Crystal  Space group  Case  Functional  Remark  Result
TiSi  Cmmm  uniaxially strained by +1.5% along [001]  GGA-PBE  -  lowest optical phonon at the zone centre (negative if imaginary) 121.8 cm⁻¹
LiSbCl2I2  P3m1  pressurized to 3 GPa  PBE+D3(BJ)  -  density of states within about 0.2 eV of the Fermi level 0.583 states/eV per atom
ScGe2SbTe5  P3m1  pressurized to 2 GPa  HSE  doubtful: the step to a band edge, which was taken from another method's bands, may not hold here  theoretical band gap 0.48 eV
Al7P2As5  R3m  -  GGA-PBE  -  hole mass (harmonic mean over directions) 0.273 m_e; shear modulus (Hill average) 41.79 GPa; Young's modulus (Hill average) 104.9 GPa; elastic constant C11 134.8 GPa; elastic constant C12 43.86 GPa
Sn2GeSi  P-4m2  -0.5% uniaxial strain along [110]  GGA-PBEsol  -  energy relative to the unstrained cell 0.134 meV/atom; uniaxial stress, positive in tension -0.242 GPa
GeSi2N4  P21/m  +0.5% biaxial strain parallel to (010)  GGA-PBEsol  -  volume 11.2 Å³/atom
Ni2GeSi  P21/c  -  DFT-LDA  -  density of states within about 0.4 eV of the Fermi level 0.328 states/eV per atom
Ta4WTiC6  C2/m  +2.4% biaxial strain in the (100) plane, other dimensions held  r²SCAN  -  density of states within about 0.4 eV of the Fermi level 0.329 states/eV per atom; energy relative to the unstrained cell 28.77 meV/atom; mean in-plane stress, positive in tension 16.97 GPa
Mg3CrO4F  I4/mcm  -  PBE+U  -  largest spin moment on one atom 2.790 μB
ScZn2Se3F  P-6m2  -  GGA-PBEsol  -  theoretical band gap 0.93 eV
TiNbCo6  P4/mmm  uniaxially strained by +1% along [001]  SevenNet-0 (machine-learned potential)  -  energy relative to the unstrained cell 0.336 meV/atom; uniaxial stress, positive in tension 0.869 GPa
InGaSb2  R-3m  -  PET-MAD-S 1.6 (machine-learned potential)  -  shear modulus (Hill average) 22.92 GPa; Young's modulus (Hill average) 60.15 GPa; elastic constant C11 81.66 GPa; elastic constant C12 32.25 GPa; elastic constant C13 45.92 GPa; elastic constant C33 69.03 GPa